Computed values

the aqueous reaction between the NH2O⁻ anion and Si(SiH3)F2-H (a cluster analogue of silicon) that breaks the Si–H bond (with 3 extra explicit water molecules and 1 M etchant, via an associative route) was studied in ωB97M-V/C-PCM//B3LYP-D4 (remark: this method missed its lab check; the change with temperature is unreliable), where its log10 of the Eyring rate per bond in s⁻¹ (80 °C, 1 mol/L of etchant) equals 3.6.

Within r²SCAN-D4/SMD//B3LYP-D4, the aqueous cleavage of the W-O bond of WO2(OH)-OWO2OH (a cluster model of WO3) by HF2⁻ with NH4⁺ (3 further explicit waters, etchant at 1 mol/L, its parts already together, a path on which the metal first binds the new group) (remark: this method missed its lab check; the change with temperature is unreliable; the vibrations don't confirm a saddle; the metal has fewer neighbors than in many solids, so may react far more easily than its film; the metal may hold too few waters; ωB97M-V's barriers on metals are below measured ones; forms with a further bridge, which can be much lower, were left out) is found to have a log10 of the Eyring rate per bond in s⁻¹ (80 °C, 1 mol/L of preassociated etchant) of 5.0.

An O atom (bonded to 2 In and 2 Zn; 3.29 Å from the defect) at an O vacancy holding two H (charge +2; as one H on metal and a hydroxyl; the missing O was bonded to 2 In and 1 Zn; nearest metals In at 1.8 Å, Zn at 2.5 Å, Zn at 2.7 Å, In at 2.8 Å and Zn at 3.2 Å) in amorphous In-Ga-Zn-O (In:Ga:Zn = 2:1:2) was studied in r2SCAN (remark: such values missed their lab check; a learned potential made the glass; the structure isn't a minimum in HSE06; includes a lasting rearrangement of the glass; the sign means little, as η is near 1), where its quadrupole coupling C_Q of ¹⁷O equals 2.82 MHz and its field-gradient asymmetry η equals 0.99.

a shorted capacitor of polar (Pca21) Hf0.5Zr0.5O2 (001) between W(110) electrodes (8 cation planes thick, ordered alloy, bcc W strained to fit the film, abrupt single-domain model, polarization counted from cubic fluorite, polarized from bottom to top, with one added O atom between cation planes 1 and 2 from the bottom, one per 79 Å², neutral cell) was studied in PBEsol on r²SCAN+rVV10 geometries (remark: not checked against measurements), where its formation energy of the added O (relative to O2 at 0 K, uncorrected) equals -0.95 eV.

Pt on Si's site next to Zn on Si's site in diamond cubic Si (Fd-3m) (in its lowest form at each charge) was studied in DD-r²SCAN, where its lowest principal value of the elastic dipole (positive if it expands the crystal) (charge 0) equals -4.4 eV, its middle principal value of the elastic dipole (positive if it expands the crystal) (charge 0) equals 0.4 eV and its highest principal value of the elastic dipole (positive if it expands the crystal) (charge 0) equals 0.4 eV.

A freestanding 1.19-nm-thick (111)-oriented thin film of Au (#225) (5 atomic planes, ordered array of 6.8 F adatoms per nm² on the upper surface) was studied in r2SCAN (remark: this method missed its lab check on elements' work functions), where its work function (mean of the top and bottom faces) equals 6.23 eV.

In diffusion in bulk Ir was studied in RPBE (remark: the same calculation in r2SCAN missed its lab check), where its energy of the substitutional In above the most stable state of In there equals 0.00 eV and its energy of the pair of substitutional In and a vacancy on Ir sites above the most stable state of In there equals 1.21 eV.

Within r²SCAN+rVV10, the ligand transfer F* + Zn(CH3)2 → CH3* + ZnF(CH3), which hands CH3 to a top In atom (originally bonded to 6 F) on InF3(01-12) facet (in-plane supercell area: 1.17 nm2) (remark: the saddle may be that of another motion) is found to have a zero-point correction to the activation barrier (from the adsorbed state) of 0.00 eV and a zero-point correction to the transition-state energy (relative to the separated reactants) of 0.00 eV.

Within ωB97M-V//ωB97X-D3(BJ), the reactant complex of the gas-phase abstraction Rh(MeCp)(chd) + Br → Rh(cyclo[CH2CHCHCHCHCH])(MeCp) + HBr (doublet; chd: 1,3-cyclohexadiene) (remark: not checked against measurements) is found to have an enthalpy at 298 K relative to the separated reactants of -131.1 kJ/mol.

Bromine on the arsenic site in cubic BAs was studied in HSE06, where its zero phonon line (hole capture at charge 0) equals 1.10 eV, its relaxation energy (hole capture at charge 0) equals 0.14 eV, its mean phonon energy (hole capture at charge 0) equals 47 meV, its lower bound on the Huang Rhys factor (hole capture at charge 0) equals 2.9, its classical barrier to nonradiative capture (hole capture at charge 0) equals 1.69 eV and its emission peak if radiative (hole capture at charge 0) equals 0.96 eV.

a shorted capacitor of monoclinic (P21/c) Hf0.5Zr0.5O2 (001) between RuAl(110) electrodes (8 cation planes thick, ordered alloy, clamped to the polar phase's lattice, twofold axis a along the polar phase's long axis, CsCl-type RuAl strained to fit the film, abrupt single-domain model) was studied in PBEsol on r²SCAN+rVV10 geometries (remark: not checked against measurements), where its energy relative to the same capacitor with a polar film equals -38 meV per formula unit and its part of the energy relative to the polar capacitor that comes from the two interfaces and the field equals 0.10 J/m².

Within r2SCAN, HfN (#225) (fully relaxed (110)[1-10] shear deformation) (remark: not checked against measurements; in r2SCAN an instability sets in before the peak) is found to have an engineering shear strain at the peak stress of 16.2 %.

Within HSE06 on r²SCAN geometries, an In atom (bonded to 6 O at 2.11 to 2.44 Å) in amorphous In-Ga-Zn-O (In:Ga:Zn = 3:2:1) (defect-free, melt-quenched sample 5) (remark: such values missed their lab check, which had only other elements; a learned potential made the glass) is found to have a quadrupole coupling C_Q of ¹¹⁵In of 230 MHz.

A C atom (bonded to O and Cr; one of 5 alike) of intact adsorbed Cr(CO)6 on hydroxylated m-HfO2(-111) slab with 2.3 singly coordinated and 2.3 bridge-bonded OH groups per nm² of surface (adsorbed at an areal density of 0.76/nm²) was studied in r²SCAN on r²SCAN+rVV10 geometries (remark: a bond of the surface opens), where its Bader charge of C (ground state) equals 0.89 e and its range of the initial-state C 1s shifts over the like atoms (highest less lowest) equals 0.50 eV.

Within harmonic transition-state theory on optB88-vdW//rev-vdW-DF2, the dissociation of adsorbed IrCl(CO)3 into adsorbed IrCl(CO)2 and CO on the Al/Ir-terminated IrAl(110) surface bearing 3.9 C2H5 per nm² (periodic surface cell of 1.02 square nanometres) (remark: the same calculation in rev-vdW-DF2 missed its lab check on clean surfaces' barriers; may be too fast, as any rise to the separated fragments isn't counted) is found to have a log10 of the forward rate constant in s⁻¹ (200 °C) of 9.5, a log10 of the forward rate constant in s⁻¹ (300 °C) of 10.0 and a log10 of the forward rate constant in s⁻¹ (400 °C) of 10.5.

Within RPBE//rev-vdW-DF2, Mo(N(CH3)2)4 adsorbed on Si-terminated tetragonal MoSi2(112) precovered with 4.8 CH3 per nm² (periodic surface cell of 1.65 square nanometres) (remark: the same calculation in rev-vdW-DF2 missed its lab check on clean surfaces; an adsorbed state may be short-lived; it binds differently on the clean surface) is found to have a change in adsorption energy from the clean surface (positive if weaker) of 0.62 eV.